Simulation summary

LiCrS2 (C2/m) was studied in rSCAN, where its maximum atom-resolved spin moment equals 2.676 Bohr magnetons. Experimentally, LiCrS2 (P-3m1) has an ordered moment of 2.26 μB (for Cr, powder neutron diffraction).

Within r²SCAN, KMn7O12 (Im-3) is found to have a maximum atom-resolved spin moment of 3.840 Bohr magnetons.

MnZr2O5 (Cmcm, no. 63) was studied in PBE+U, where its maximum atom-resolved spin moment equals 4.620 Bohr magnetons.

Within PBE+rVV10L, Mn2SSe (P4mm, no. 99) is found to have a maximum atom-resolved spin moment of 3.631 Bohr magnetons.